B at the Σ13 (431)[-111] symmetric tilt grain boundary in bcc W, most stable site, one solute atom per 1.02 nm² | r2SCAN | nearest W neighbor distance of the B solute 2.20 angstrom | Bader charge of the boron solute -1.07 e | volume of the Voronoi polyhedron around the B solute 11.8 Å³
Zn at the Σ13 symmetric tilt grain boundary of fcc Cu with boundary plane (510) and tilt axis [001], Γ = 1/0.98 atoms/nm² | r2SCAN (remark: only its sign was checked against measurements) | effect of solute on work of separation, per solute atom, Rice-Wang (positive = cohesion-enhancing, negative = embrittling), ground-state solute site on either fracture surface -0.12 eV | work of separation with solute minus that without, per area (solute at the most stable site of either fracture surface) -0.02 J m-2
Cu3Au (Pm-3m), (100) surface, L12 structure, 18.7 Å slab, relaxed in the 1×1 cell, cut between atomic planes 1.87 Å apart, with Cu outermost on one side and Cu and Au on the other, on the side cut with Cu outermost, for the outermost Cu atom | r2SCAN | out-of-plane displacement Δz from the bulk site (positive outward) -0.06 angstrom | lateral atomic relaxation from the bulk-truncated position 0.00 angstrom | q_Bader 0.08 e | shortest Cu-Cu interatomic distance 2.589 angstrom
Ta₂N (P3̄1m), platinum substituting for tantalum, chemical potentials bounded by the elemental phases or spontaneous vacancy formation, competing compounds not considered | PBEsol on r2SCAN geometries (remark: not checked against measurements) | solution energy of Pt under Ta-rich conditions, relative to bulk Pt 2.54 eV | solution energy of Pt under N-rich conditions, relative to bulk Pt 0.95 eV